Calculated properties

PET-OMat-S (machine-learned potential) predicts that AsIn5NP3 (space group Cc) (Cc atomic arrangement with 47% mixed pairs) has a bulk modulus of 61 GPa.
DFT-PBE gives GeO6Zr2 (space group C2) a bulk modulus of 7 GPa.
PET-MAD-S 1.6 (machine-learned potential) gives rocksalt PSn a bulk modulus of 72 GPa.
Stillinger-Weber (force field) predicts that HgZn3S2Te2 (space group P3m1) has a bulk modulus of 85 GPa.
DFT-PBE predicts that half-Heusler GeNiZr (space group F-43m) has a bulk modulus of 138 GPa.
PET-OMAD-S (machine-learned potential) predicts that NbScTe2 (space group P-3m1) has a bulk modulus of 93 GPa.
Experiment gives InN (Fm-3m) a bulk modulus of 163 GPa (rock-salt, high-pressure phase, zero-pressure value, energy-dispersive XRD). DFT-r2SCAN predicts that rock-salt InN (space group Fm-3m) has a bulk modulus of 186 GPa.
SevenNet-l3i5 (machine-learned potential) predicts that BaMgOSe (space group Pm) has a bulk modulus of 37 GPa.
PET-OMat-S (machine-learned potential) predicts that AlGaNP (space group Pmm2) has a bulk modulus of 111 GPa.
DFT-r2SCAN predicts that Al4AsP2Sb (space group Cm) has a bulk modulus of 75 GPa.
DFT-PBE gives GeHfN2 (space group R-3m) a bulk modulus of 159 GPa.
AM05 gives BGaN2 (space group P-4m2) a bulk modulus of 261 GPa.
SevenNet-l3i5 (machine-learned potential) gives Ge5N8Zr (space group R-3m) a bulk modulus of 192 GPa.
PET-OMat-S+D3(BJ) (machine-learned potential) predicts that Cu2HgSiTe4 (space group Aem2) has a bulk modulus of 54 GPa.
As measured, WO3 (P21/c) has a bulk modulus of 27 GPa. WC gives WO3 (space group Pm-3m) a bulk modulus of 245 GPa.
DFT-r2SCAN gives Si3Sn (space group P-4m2) (constrained to the GeSi3 lattice) a bulk modulus of 128 GPa.